DFT results

With PBEsol on HSE06 geometries, we obtain for the nitrogen–hydrogen complex (N_O–H_i) in cubic Y2O3 (-1 charge state, S = 1/2, symmetry close to C1) (remark: this charge is never the stable one) an integrated spin density summed over all H sites of 0.00 electrons, an integrated spin density summed over all N sites of 0.01 electrons, an integrated spin density summed over all O sites of 0.39 electrons and an integrated spin density summed over all Y sites of 0.60 electrons.